{"formula": "PbMnIrO6", "sg": "P-31c", "xc": "r2SCAN+U", "valence-band separation Ev1 − Ev2 within the VBM spin channel [eV]": 0.74}
{"formula": "trigonal RbZn2F6", "sg": "P-31m, no. 162", "xc": "r2SCAN", "absolute value of eQV_zz/h at the zinc nucleus [MHz]": 2.71, "highest zero-field quadrupole resonance frequency of the Zn nuclei [MHz]": 0.813, "Vzz(F) [×10²¹ V/m²]": 11.2, "F-site field-gradient asymmetry parameter": 0.57}